Formula & Space group & System & Method & Remark & Result \\
\hline
an isolated pair of neutral Co and Hg atoms & - & lowest electronic state found, the interaction energy over the bare nuclei's repulsion & scalar-relativistic r2SCAN & not checked against measurements & screening function at r = 0.8 Å 0.0117; screening function at r = 0.9 Å 0.00800 \\
WO$_{3}$ (tungsten oxide) & P2$_{1}$/c & indium-for-tungsten substitution & DD-RSH-CAM & this charge state isn't settled & minimum In–O interatomic distance in charge state -3 2.05 Å; displacement of In from the lattice site in charge state -3 0.10 Å \\
clean Ir(111) surface & - & C atom (bonded to 2 H and 2 C; one of 2 alike) of intact adsorbed Ru(EtCp)2, adsorbed at a surface density of 0.98 × 10¹⁴ per cm² & PBEsol ΔSCF on r2SCAN+rVV10 geometries & not checked against measurements; partly dissociated, with a bond stretched by over 18%; at best metastable, as a reacted form is lower; the hole is probably overscreened in this small cell; a charge-transfer final state, so the main line may lie higher & core-level C 1s binding-energy shift (relative to C bonded to 2 H and 2 C in gaseous Ru(EtCp)2, after adding the adsorbate-free surface's work function) 0.87 eV \\
gas-phase dissociative ionization e⁻ + SnMe2I2 → SnMe2I + I⁺ + 2 e⁻ & - & - & CCSD(T)//ωB97X-D3(BJ) & not checked against measurements & 0 K thermochemical threshold energy 13.04 eV \\